## Al substituting for Ga together with added F near the amorphous SiO$_2$/amorphous InGaZnO$_4$ interface (structural model 2), in the amorphous InGaZnO$_4$, 6.4 Å away from interface 1
TASK results
remark: one site in one model; a metastable level in HSE06; the glass itself may hold the carrier; includes a wider rearrangement of the stack; its depth differs with its charge; the same calculation in HSE06 missed its lab check
thermodynamic charge-state transition energy (+2/+1) measured from the valence band top of amorphous InGaZnO$_4$: 0.37 eV